First-principles data

Compound  Symmetry  System  Method  Remark  Result
MgY₈S₄  C2/m  neutral magnesium-on-yttrium antisite defect (Mg_Y) (site 1 of 2), 26-atom cell  LDA  -  electronic density of states near the Fermi level (within about 0.4 eV) 0.760 states/eV per atom
Y₂Pt₃AlGe₄  P-4m2  indium at the germanium position (In_Ge) (site 3 of 3), 1 in 16  r²SCAN  doubtful  electronic density of states near the Fermi level (within about 0.4 eV) 0.297 states/eV per atom
Ti₆InSb₂  P-62m  bismuth at the antimony position (Bi_Sb), 16.7% Bi  r²SCAN  -  electronic density of states near the Fermi level (within about 0.4 eV) 0.720 states/eV per atom
Ca₄Cu  P-1  neutral missing calcium atom (v_Ca) (10-fold site), 30-atom cell  HSE06  -  electronic density of states near the Fermi level (within about 0.4 eV) 0.732 states/eV per atom
Pd₃S  Cmcm  phosphorus at the sulfur position (P_S), 25% P  HSE06  -  electronic density of states near the Fermi level (within about 0.4 eV) 0.343 states/eV per atom
HfSnZnN  Cmcm  -  optB86b-vdW  -  electronic density of states near the Fermi level (within about 0.4 eV) 0.283 states/eV per atom
Mg₂YGe₂  I4/mmm  lanthanum at the yttrium position (La_Y), 1 in 5  HISS  -  electronic density of states near the Fermi level (within about 0.4 eV) 0.346 states/eV per atom
Ta₃Fe  Pm-3n  -  rSCAN  -  electronic density of states near the Fermi level (within about 0.4 eV) 0.697 states/eV per atom
AuAgIn  P3m1  lead at the indium position (Pb_In) (site 4 of 4), 1 in 16  LDA  -  electronic density of states near the Fermi level (within about 0.4 eV) 0.294 states/eV per atom
ZrTaNb₄N₆  P3m1  neutral tantalum-on-zirconium antisite defect (Ta_Zr), 48-atom cell  GGA-PBEsol  -  electronic density of states near the Fermi level (within about 0.4 eV) 0.249 states/eV per atom
TiTe  P4/nmm  neutral carbon at an interstitial site (Cᵢ), 32-atom cell  BEEF-vdW  -  electronic density of states near the Fermi level (within about 0.4 eV) 0.786 states/eV per atom
L12 TaRh₃  Pm-3m  cadmium at the rhodium position (Cd_Rh), 1 in 24  GGA-PBEsol  -  electronic density of states near the Fermi level (within about 0.4 eV) 0.603 states/eV per atom
MgHfFe4  F-43m  -  GGA-PBEsol  -  electronic density of states near the Fermi level (within about 0.4 eV) 0.850 states/eV per atom; DOS spin polarization near E_F 2.88 %; maximum local spin moment 1.587 μ_B
La5Si2Sb  Fmmm  neutral Sb vacancy, 32-atom cell  HSE06  doubtful: the cells may differ in a second way, such as a distortion that only some of them made, so their differences needn't come from the stated change  electronic density of states near the Fermi level (within about 0.4 eV) 0.958 states/eV per atom
Hf₃CrAl₂C₂  P3m1  neutral missing aluminum atom (v_Al) (12-fold site), 32-atom cell  r2SCAN+rVV10  -  electronic density of states near the Fermi level (within about 0.4 eV) 0.389 states/eV per atom; DOS spin polarization near E_F -3.67 %; total magnetic moment per cell 6.559 μ_B; maximum local spin moment 2.115 μ_B
V₃Ag₂  Fmmm  -  LDA  -  electronic density of states near the Fermi level (within about 0.4 eV) 0.845 states/eV per atom
Ti₄NbNi₃Ge₄  Pm  copper at the nickel position (Cu_Ni) (3-fold site), 1 in 6  MS0  -  electronic density of states near the Fermi level (within about 0.4 eV) 0.638 states/eV per atom
Ti₃AlC₂ MAX phase  -  gold at the aluminum position (Au_Al), 12.5% Au  r2SCAN+SOC  -  electronic density of states near the Fermi level (within about 0.4 eV) 0.332 states/eV per atom
Ba5In2Sn  Fmmm  Si substituting for Sn, 1 in 4  optPBE-vdW  -  electronic density of states near the Fermi level (within about 0.4 eV) 1.107 states/eV per atom
Ti₃Bi  C2/c  zirconium at the titanium position (Zr_Ti) (10-fold site), 1 in 24  r²SCAN  -  electronic density of states near the Fermi level (within about 0.4 eV) 0.985 states/eV per atom
Y₃Pd₈Au  Cm  copper at the palladium position (Cu_Pd) (site 4 of 4), 1 in 24  r2SCAN+D3(BJ)+SOC  doubtful: the cells may differ in a second way, such as a distortion that only some of them made, so their differences needn't come from the stated change  electronic density of states near the Fermi level (within about 0.4 eV) 0.415 states/eV per atom
Hf₂Pd₂Cu₂InGa  P-4m2  -  r²SCAN  -  electronic density of states near the Fermi level (within about 0.4 eV) 0.359 states/eV per atom
YCu₃Ga₂  P6₃/mmc  -  r2SCAN+D3(BJ)-ATM  -  electronic density of states near the Fermi level (within about 0.4 eV) 0.401 states/eV per atom
NbSi₂C₃  Cm  -  TM  -  electronic density of states near the Fermi level (within about 0.4 eV) 0.376 states/eV per atom
RbPtF6  R-3m  -  BLYP  -  electronic density of states near the Fermi level (within about 0.4 eV) 0.924 states/eV per atom
TiAuAl2  P4/mmm  neutral Au vacancy, 32-atom cell  HSE06  -  electronic density of states near the Fermi level (within about 0.4 eV) 0.429 states/eV per atom
Ga₈TaTe₇  C2/m  close pair  LDA  -  electronic density of states near the Fermi level (within about 0.4 eV) 0.250 states/eV per atom
BaFeO3  Pm-3m  -  HSE06  -  electronic density of states near the Fermi level (within about 0.4 eV) 0.088 states/eV per atom; DOS spin polarization near E_F 98.04 %; maximum local spin moment 3.664 μ_B
hexagonal TaB₂  -  cadmium at the tantalum position (Cd_Ta), 1 in 24  r2SCAN+SOC  -  electronic density of states near the Fermi level (within about 0.4 eV) 0.298 states/eV per atom
HfZr₃C₂N₂  Pmm2  niobium at the zirconium position (Nb_Zr) (site 3 of 3), 1 in 12  r²SCAN  -  electronic density of states near the Fermi level (within about 0.4 eV) 0.252 states/eV per atom
Ir₂CoNiAl₄  P4/mmm  gold at the nickel position (Au_Ni), 1 in 4  BLYP  -  electronic density of states near the Fermi level (within about 0.4 eV) 0.401 states/eV per atom; DOS spin polarization near E_F 5.87 %; total magnetic moment per cell 2.087 μ_B; maximum local spin moment 0.559 μ_B
TiNb₂N₃  P-6m2  hydrogen at the nitrogen position (H_N) (site 2 of 3), 5.56% H  GGA-PBEsol  -  electronic density of states near the Fermi level (within about 0.4 eV) 0.381 states/eV per atom